Computed values

Cs1 Hg2 in Fd-3m, Ba at the Cs position, 1/8 substitution
functional: PBE
remark: doubtful
DOS within ~0.4 eV of E_F: 0.728 states/eV per atom

Co1 Ni1 Si6 Ti1 in P3m1, neutral Co-on-Si antisite (next to 3 Co, 6 Si and 1 Ti), periodic cell with 36 atoms
functional: LDA
DOS within ~0.4 eV of E_F: 0.406 states/eV per atom

C3 Ti2 Zr1 in P-3m1
functional: optB88-vdW
DOS within ~0.4 eV of E_F: 0.162 states/eV per atom

Al3 Co1 Ni2 in P-3m1, neutral Ni-on-Al antisite (next to 2 Co and 6 Ni), periodic cell with 36 atoms
functional: PBEsol
DOS within ~0.4 eV of E_F: 0.632 states/eV per atom
spin polarization around the Fermi energy: -4.98 %
M_tot per cell: 1.824 Bohr magnetons
largest on-site spin moment: 0.312 Bohr magnetons

ZnCdO2 in P4/mmm
functional: PBE
remark: doubtful
DOS within ~0.4 eV of E_F: 0.043 states/eV per atom

fcc Cu, neutral C interstitial, periodic cell with 27 atoms
functional: PBE
DOS within ~0.4 eV of E_F: 0.306 states/eV per atom

pyrite-type PdSe2
functional: PBEsol
DOS within ~0.4 eV of E_F: 0.583 states/eV per atom

C1 O1 Zr2 in R-3m, neutral vacant C site, periodic cell with 28 atoms
functional: PBEsol
DOS within ~0.4 eV of E_F: 0.401 states/eV per atom